Calculated properties

Within transition-state theory on r2SCAN+rVV10, the reaction Ru(EtCp)2 → C14H17Ru* + H* (by C-H scission, on the surface's metal atoms; Ru(EtCp)2 = bis(ethylcyclopentadienyl)ruthenium) at a full inhibitor layer of butylphosphonic acid (bound by BuPO3H2 → PC4H10O3* + ½ H2; 5.6 per nm²) on clean (100) surface of TiN (1.78 nm² cell, gas at 10 Pa) (remark: not checked against measurements; a surface atom is drawn up, over an unknown barrier; from a constrained structure, not a true saddle; its electronic state is in doubt; with estimated vibrations) is found to have a log10 of the pre-exponential factor for the reaction from the adsorbed state in s⁻¹ at 250 °C of 13.5 and a log10[k(250 °C)/s⁻¹] for the adsorbed precursor state reacting of -79.8.
an adsorbed Rh6 cluster on otherwise adsorbate-free wurtzite ZnO(10-10) (unreacted with the surface) was studied in PBEsol (remark: the same calculation in r2SCAN+rVV10 missed its lab check; rests on an intact structure that is metastable against reacting with the surface; the flat form isn't level), where its energy of the heaped or upright form less the flat-lying form equals -0.82 eV.